Simulation summary

compound	symmetry	system	theory	remark	substitution energy [eV]
Ca4Ni intermetallic	#166	Co-on-Ni substitution, 1 in 7	DFT-r2SCAN	-	1.2
palladium selenide PdSe	#84	Be-on-Pd substitution (site 1 of 3), 1 in 16	GAM	-	1.0
GeSi5	#3	C-on-Ge substitution, 1 in 8	DFT-HSE06	doubtful: it includes the strain energy of another functional's geometry	1.3
Hf2Ge3SiN8	Cm	In substituting for Ge (3-fold site), 1 in 6	r²SCAN-L	doubtful: it includes the strain energy of another functional's geometry	1.1
TiW6 intermetallic	#166	Sc-on-Ti substitution, 1 in 4	r²SCAN+SOC	doubtful: it includes the strain energy of another functional's geometry	1.2
barium magnesium hydride Ba2MgH6	#225	Ag-on-Mg substitution, 1 in 8	DFT-PBEsol	-	2.2
Ba2Pd4SbBi3	#21	Cd-on-Pd substitution (site 2 of 3), 1 in 12	DFT-HSE06	-	0.6
hafnium zirconium nitride Hf4ZrN4	#87	Ti-on-Hf substitution, 1 in 16	DFT-PBEsol	-	0.1
GaAl3B2P6	#5	C-on-P substitution (next to 2 Al and 2 B), 1 in 18	DFT (LDA)	doubtful: it includes the strain energy of another functional's geometry	2.4
molybdenum copper telluride MoCu3Te4	#215	I-on-Te substitution, 1 in 16	DFT-PBEsol	-	0.5
Au2ZnAt4	#111	In-on-Zn substitution, 1 in 4	DFT-HSE06	-	0.9
Sb2SSeTe	-	Sn substituting for Sb (site 4 of 6) in a sheet, 1 in 18	PET-OMAD-S (machine-learned potential)	-	-0.2